Calculated properties

compound	symmetry	method	energy of mixing from NaLiV2S4 and NaLiV2Se4 in the P-3m1 structure [meV/atom]
Na2Li2V4SeS7	Cm	HSE	4.790